| Crystal | Space group | Case | Theory | Remark | Result |
|---|---|---|---|---|---|
| Hf5Sb2Sn | I4/mcm | (101) surface, film thickness 5.0 Å | r2SCAN | - | work function 4.26 eV |
| ScZr3In3 | P63/m | - | PBEsol | - | lowest optical phonon at the zone centre (negative if imaginary) 66.01 cm⁻¹ |
| SmSeO3Cl | Pnma | (010) surface, 7.1 Å film | HSE06 | - | ionization energy 8.14 eV |
| In2Zn | Fm-3m | Sn_In center, 1 out of 16 | r²SCAN+SOC | doubtful: it includes the strain energy of another functional's geometry | substitution energy 0.24 eV |
| Br4PtTl2 | P4/mmm | - | SevenNet-l3i5 (machine-learned potential) | - | volume 36.2 Å³ per atom |
| Ag2CuSn | P4/mmm | Cu_Sn^× center, supercell size: 32 atoms | HISS | - | density of states within about 0.4 eV of the Fermi level 0.219 states/eV per atom |
| MnCd7As16 | C2 | middle pair | PET-OMat-S (machine-learned potential) | - | interaction energy of the pair (negative for attraction) -0.075 eV |
| Sr4SnO6 | R-3c | - | PBEsol | - | volume 15.3 Å³ per atom |